Calculated properties

Task: estimate the r2SCAN+rVV10//rev-vdW-DF2 result for the ligand dissociation step Rh(acac)(CO)(ad) → acac(ad) + Rh(CO)(ad) on the (100) facet of Rh (acac: acetylacetonate) (remark: the same calculation in rev-vdW-DF2 missed its lab check).
Answer: energy barrier for the surface reaction from the adsorbed initial state 0.75 eV

Q: What does rev-vdW-DF2 give for the step Ir(acac)(CO)2* → Ir(CO)2* + acac* on an Ir(111) slab carrying 5.6 preadsorbed CO per nm² (1.61 nm² cell, acac: acetylacetonate) (remark: this method missed its lab check on clean surfaces' barriers; DFT didn't follow the whole path)?
A: The energy barrier for the surface reaction from the adsorbed initial state is 1.02 eV and the apparent activation barrier, referenced to the gas-phase reactant is -1.08 eV.